Computed values

r2SCAN meta-GGA predicts that orthorhombic Mg<sub>2</sub>HgZnTe<sub>4</sub> (space group Pmm2) (under biaxial strain of +0.8% in the (100) plane) has a maximum distance from Mg to its first-shell neighbors of 2.810 Å and an ε<sub>⊥</sub> (normal to the (100) plane) of -0.659 %. r2SCAN meta-GGA predicts that orthorhombic MgIr<sub>3</sub> (space group Imm2) (under biaxial strain of -2.25% in the (001) plane) has a maximum distance from Mg to its first-shell neighbors of 2.831 Å and an ε<sub>⊥</sub> (normal to the (001) plane) of 1.807 %. r2SCAN meta-GGA gives orthorhombic Mg<sub>3</sub>ZnO<sub>4</sub> (space group Pmm2) (16 GPa) a maximum distance from Mg to its first-shell neighbors of 2.049 Å and a volumetric change of -8.675 %. r2SCAN meta-GGA gives magnesium metasilicate post-perovskite (under uniaxial strain of -2% in the [010] direction) a maximum distance from Mg to its first-shell neighbors of 2.280 Å and a mean strain normal to the load axis of 0.275 %. r2SCAN meta-GGA gives orthorhombic magnesium silicon nitride (under biaxial strain of +2.25% in the (100) plane) a maximum distance from Mg to its first-shell neighbors of 2.163 Å and an ε<sub>⊥</sub> (normal to the (100) plane) of -1.458 %. r2SCAN meta-GGA predicts that MgZnO2 (space group C2/m) (-2% uniaxial strain along [010]) has a maximum distance from Mg to its first-shell neighbors of 2.128 Å and a mean strain normal to the load axis of 0.515 %. r2SCAN+D3(BJ) gives MgZnPb2Br8 (space group C2/m) (-3% uniaxial strain along [010]) a maximum distance from Mg to its first-shell neighbors of 2.708 Å and a mean strain normal to the load axis of 0.657 %. r2SCAN meta-GGA gives orthorhombic BaMg<sub>2</sub>O<sub>3</sub> (space group Immm) (4 GPa) a maximum distance from Mg to its first-shell neighbors of 2.084 Å and a volumetric change of -3.158 %.